Simulation summary

* WZr3Si4 in No. 6: DFT (PBE) density of states N(E) averaged over approximately EF ± 0.2 eV 0.531 states/eV per atom
* YScGa2N4 in R3m: DFT (LDA) calculated band-gap energy 0.61 eV